{"compound": "the gas-phase reaction Ge(C5Me5)2 → Ge(C5Me5) + C5Me5", "method": "ωB97M-V//PBE0-D3(BJ)", "remark": "not checked against measurements", "free energy change ΔG for the reaction at 500 K, 1 bar [kJ mol⁻¹]": 146, "free energy change ΔG for the reaction at 700 K, 1 bar [kJ mol⁻¹]": 105}
{"compound": "baddeleyite (zirconia)", "system": "substitutional Ta impurity at the Zr site neighboring a substitutional La impurity at the Zr site, charge +1, spin 1/2, about C1 symmetry, nucleus: O with 1 O at 2.09 Å, 1 Ta at 2.12 Å and 3 Zr at 2.22 to 2.71 Å, with the most spin", "method": "PBEsol on HSE06 geometries", "remark": "a lower, rearranged state exists", "¹⁷O isotropic hyperfine coupling constant [MHz]": -45.3, "anisotropic part b of the ¹⁷O hyperfine interaction (A∥ = a_iso + 2b) [MHz]": -74.2, "¹⁷O quadrupolar coupling constant C_Q [MHz]": -6.27, "local spin population from Voronoi analysis [electrons]": 0.470}
{"compound": "wurtzite-type GaN with calcium substituted on 16.7% and zirconium on 16.7% of the cation sites", "system": "film orientation (0001), biaxial strain +2%, one Ga32Ca8Zr8N48 SQS, switching path: uniform, via layered hexagonal", "method": "PBEsol", "remark": "not checked against measurements", "energy barrier to polarisation reversal, ΔE_b [meV per formula unit]": 224.3, "ΔE between final and initial polarization states, E_final − E_initial, with dopants kept on their original sites [meV per formula unit]": -2.6, "c-axis spontaneous polarization, half the polarization change on switching [μC/cm²]": 102.8}
{"compound": "outward B diffusion at Ru(10-10)", "system": "initial state: most stable subsurface site down to 2.15 Å, final state: most stable surface site, 1.4 B atoms nm⁻²", "method": "rev-vdW-DF2", "remark": "not checked against measurements; a host atom moved far off its site", "overall activation barrier E_a (not ZPE-corrected) [eV]": 0.80, "zero-point energy (ZPE) contribution to the activation barrier [eV]": -0.02, "pre-exponential factor at 300 °C [s⁻¹]": 6.7e+12}